Calculated properties

hybrid DFT (HSE06) predicts that K₅AgI₄ (space group I4/m) has a computed band gap of 3.14 eV.
hybrid DFT (HSE06) gives K₃Ca₂SbO₆ (space group C2/m) a computed band gap of 4.51 eV.
DFT (r2SCAN) gives KSbB₂O₆ (space group Cc) a computed band gap of 3.87 eV.
r²SCAN+rVV10 predicts that RbBaBr₃ (space group R3c) has a computed band gap of 5.01 eV.
hybrid DFT (HSE06) predicts that SnI₂Cl₂ (space group C2/c) has a computed band gap of 3.25 eV.
hybrid DFT (HSE06) predicts that chalcopyrite silver gallium selenide has a computed band gap of 1.40 eV. When it is measured, the band gap is 1.8 eV.
hybrid DFT (HSE06) gives Li₂Cu₂ZrSe₄ (space group C2/m) a computed band gap of 0.60 eV.
G0W0 with spin-orbit coupling predicts that As₂TeSe₂ (space group C2/m) has a computed band gap of 0.73 eV. In the lab, As2TeSe2 (amorphous) shows an optical gap of 1.01 eV (optical absorption edge).
DFT (r2SCAN) gives NdErFe₁₇ (space group R3m) (remark: 4f levels left out) a computed band gap of 0.00 eV.
hybrid DFT (HSE06) gives BaPb₂Cl₆ (space group P3̄1m) a computed band gap of 4.58 eV.
hybrid DFT (HSE06) gives rock-salt magnesium oxide a computed band gap of 6.61 eV. In experiments on it, the band gap is 8.0 eV (rock-salt, approximate value).
hybrid DFT (HSE06) predicts that ZrTe5 (space group Cmcm) has a computed band gap of 0.00 eV. Experiment gives it an optical gap of 0.03 eV (single crystal, 3e+16 carriers per cm³, low-carrier sample A, absorption onset well above the 6 meV band gap, optical conductivity).
DFT (r2SCAN) predicts that CrZr₂S₄ (space group C2/m) has a computed band gap of 0.00 eV.
G0W0 with spin-orbit coupling gives YScO₃ (yttrium scandate) (space group Pnma) a computed band gap of 7.12 eV. Experimentally, YScO3 (phase not stated) has a band gap of 5.8 eV (film, co-sputtered on Ge).
DFT (r2SCAN) predicts that Cs₂SiF₆ (cesium hexafluorosilicate) (space group Fm3̄m) has a computed band gap of 8.09 eV.
hybrid DFT (HSE06) gives alpha-zirconium nitride iodide a computed band gap of 2.19 eV.